Computed values

alpha-alumina (R-3c), interstitial Ru atom (Ru_i), charge +1, spin 1/2, about Ci symmetry, nucleus: Al with 6 O at 1.81 to 2.13 Å and 1 Ru at 2.24 Å, 2.24 Å from the atom with the most spin, mean of 2 alike by hybrid DFT (HSE06) (remark: the isotropic part lacks core polarization) => smallest-magnitude principal value of the ²⁷Al hyperfine tensor -12.2 MHz, intermediate-magnitude principal component of A(²⁷Al) -15.2 MHz, largest-magnitude principal component of A(²⁷Al) -15.3 MHz
2H-aluminum nitride, Tc dopant on an Al site (Tc_Al), charge +2, spin 1, about C3v symmetry, nucleus: Al with 4 N at 1.86 to 1.96 Å, 3.18 Å from the atom with the most spin, mean of 6 alike by hybrid DFT (HSE06) (remark: the isotropic part lacks core polarization) => smallest-magnitude principal value of the ²⁷Al hyperfine tensor 7.06 MHz, intermediate-magnitude principal component of A(²⁷Al) 7.28 MHz, largest-magnitude principal component of A(²⁷Al) 10.9 MHz